Computed values

## (001) silicon with a nitrided SiO2 dielectric, regular Si-Si bond with added H (charge -1; 1.2 Å into the Si from the interface; nearest its centre are H at 0.5 Å, Si at 2.0 Å and O at 2.5 Å) in a stack
PBEsol on HSE06 geometries results
remark: atoms' shifts narrowly missed their lab check; one small model of the interface; atoms move off their sites
initial-state Si 2p binding-energy shift caused by the defect (one atom 2.0 Å from the defect's centre): -0.67 eV
initial-state O 1s binding-energy shift caused by the defect (one atom 2.5 Å from the defect's centre): -0.60 eV
initial-state Si 2p binding-energy shift caused by the defect (one atom 2.5 Å from the defect's centre): -0.84 eV
initial-state Si 2p binding-energy shift caused by the defect (one atom 2.7 Å from the defect's centre, the lower in value of 2 sorts there): -0.47 eV
initial-state Si 2p binding-energy shift caused by the defect (one atom 2.7 Å from the defect's centre, the higher in value of 2 sorts there): -0.38 eV
initial-state O 1s binding-energy shift caused by the defect (one atom 2.8 Å from the defect's centre): -0.31 eV